When LaRb3Br6 (C2/m) (lattice fixed to that of Rb3LaCl6) is calculated with DD-RSH-CAM, the calculated smallest direct gap is 7.547 eV.
We ran HSEsol on CuH2N (P-421m) and found that its calculated smallest direct gap is 1.521 eV.
We ran HSE on ZrBaF6 (Cmme) and found that its calculated smallest direct gap is 8.780 eV.
We ran r2SCAN+D4 on AuKO2 (Cmcm) and found that its calculated smallest direct gap is 2.278 eV.
We ran BLYP on MoLa6O12 (R-3) and found that its calculated smallest direct gap is 2.682 eV.
We ran evGW0@r2SCAN on KScTe2 (R3m) and found that its calculated smallest direct gap is 2.613 eV.
When Ge3Sn2C3 (Fmm2) is calculated with HSE12+SOC, the calculated smallest direct gap is 0.675 eV.
We ran evGW@r2SCAN on SnZnP2 (P-4m2) and found that its calculated smallest direct gap is 1.511 eV. Measurements on SnZnP2 (chalcopyrite, I-42d) find a band gap of 1.45 eV.